Computed values

Within r2SCAN+rVV10, CuMnP₂Se₆ (P1, No. 1) is found to have a formation energy of -0.32 eV per atom.
Sb₂TeSe₂ (C2/m, No. 12) was studied in rev-vdW-DF2, where its formation energy equals -0.20 eV per atom.
CaB₂C₆ (Amm2, No. 38) was studied in r2SCAN, where its formation energy equals -0.21 eV per atom.
Zr₂VC₃ (Immm, No. 71) was studied in r2SCAN, where its formation energy equals -0.70 eV per atom.
Within r2SCAN, Fe₇Ge (R-3m, No. 166) is found to have a formation energy of -0.05 eV per atom.
Within r2SCAN, KNOF₂ (Pnma, No. 62) is found to have a formation energy of -1.46 eV per atom.
Within r2SCAN+rVV10, LaBi₃S₆ (P2₁/m, No. 11) is found to have a formation energy of -0.98 eV per atom.
Gd₃TlC (Pm-3m, No. 221) was studied in r2SCAN, where its formation energy equals -0.50 eV per atom.
Within r2SCAN+rVV10, MgPt₂Ge (Cmcm, No. 63) is found to have a formation energy of -0.64 eV per atom.
Within r2SCAN+rVV10, Cu₂MgSnTe₄ (I-4, No. 82) is found to have a formation energy of -0.35 eV per atom.
Within r2SCAN, In₂Se₂S (R3m, No. 160) is found to have a formation energy of -0.71 eV per atom.
Within r2SCAN, Mg₇Ga (P-6m2, No. 187) is found to have a formation energy of -0.03 eV per atom.
Within r2SCAN, Co₂Sn (Cmcm, No. 63) is found to have a formation energy of 0.28 eV per atom.
Within r2SCAN, Ra₂NF (R-3m, No. 166) is found to have a formation energy of -1.75 eV per atom.
HfMn₃ (P3m1, No. 156) was studied in r2SCAN, where its formation energy equals -0.11 eV per atom.
monoclinic LaTaO4 (P21/c) was studied in r2SCAN, where its formation energy equals -3.52 eV per atom.
Within r2SCAN, Na₂MgCl₄ (Pbam, No. 55) is found to have a formation energy of -2.12 eV per atom.
Within r2SCAN+rVV10, ordered AlAs₀.₇₅P₀.₂₅ (P-43m, No. 215) is found to have a formation energy of -0.63 eV per atom.
Within r2SCAN, wurtzite InP (P63mc) is found to have a formation energy of -0.37 eV per atom. Experiment gives InP (F-43m) a formation enthalpy of -0.46 eV/atom (298 K).
Within r2SCAN, SrCa₂Sc₄O₉ (R32, No. 155) is found to have a formation energy of -3.56 eV per atom.
LaThN₂ (R-3m, No. 166) was studied in r2SCAN, where its formation energy equals -1.70 eV per atom.
Within r2SCAN, Cd2ZnSe2S (Cmc21) is found to have a formation energy of -0.81 eV per atom.
strontium nitride (Sr₃N₂) (P-3m1, No. 164) was studied in r2SCAN, where its formation energy equals -0.59 eV per atom. When Sr3N2 (phase not stated) is measured, the formation enthalpy is -91.4 kcal/mol (298 K).
Y₂AsS (R-3m, No. 166) was studied in r2SCAN, where its formation energy equals -2.07 eV per atom.
Within r2SCAN, LiMgPdSn-type MnFeCoGa is found to have a formation energy of -0.07 eV per atom.
CaLa₃Pt₂ (Pmc2₁, No. 26) was studied in r2SCAN, where its formation energy equals -0.87 eV per atom.
Within HSE06, Sr₄V₄O₁₁ (C2/c, No. 15) is found to have a formation energy of -2.85 eV per atom.
Within r2SCAN, HoVB₄ (Pbam, No. 55) is found to have a formation energy of -0.80 eV per atom.
Zr₅PS₄ (Immm, No. 71) was studied in r2SCAN, where its formation energy equals -1.59 eV per atom.
Within r2SCAN+rVV10, V₂O₃(SO₄)₂ (C2/c, No. 15) is found to have a formation energy of -1.90 eV per atom.
Within r2SCAN, CuScSeS (C2/m, No. 12) is found to have a formation energy of -1.39 eV per atom.
Within rev-vdW-DF2, protactinium diantimonide (PaSb₂) (P4/nmm, No. 129) is found to have a formation energy of -0.53 eV per atom.